DFT results

Crystal & Space group & System & Theory & Remark & Result \\
\hline
SrThO3 & R3c & - & r²SCAN & with a line 94% as strong at 196 cm⁻¹ & wavenumber of the most intense Raman band in the 120–400 cm⁻¹ region 355 cm^-1 \\
Ti2SnO6 & C2/m & window: 120 400 & r²SCAN & - & wavenumber of the most intense Raman band in the 120–400 cm⁻¹ region 314 cm^-1; differential Raman cross-section per unit volume of the most intense peak between 120 and 400 cm⁻¹ 284.4 10⁻⁹ per cm and steradian; Raman efficiency summed over all non-longitudinal modes between 120 and 400 cm⁻¹ 559.1 10⁻⁹ per cm and steradian; integrated intensity of the strongest Raman peak between 120 and 400 cm⁻¹ relative to the total above 50 cm⁻¹ (LO modes excluded) 14 %; maximum zone-center phonon frequency without the nonanalytic correction 790 cm^-1 \\